DFT results

lanthanum nickel arsenide (LaNiAs2) [P4/nmm, tetragonal] was studied in rMS-RPBEl, where its density of states within about 0.2 eV of the Fermi level equals 0.702 states/eV per atom.
Within GGA-PBEsol, intermetallic CoPt7 [I4/mmm, tetragonal] (+1.6% biaxial strain in the (001) plane) is found to have a lattice constant a of 3.934 Å, a lattice constant c of 15.22 Å, a density of 20.08 g/cm³, a mean distance to the nearest neighbour of 2.707 Å, a shortest distance from Co to its first shell of neighbours of 2.687 Å and a longest distance from Co to its first shell of neighbours of 2.782 Å.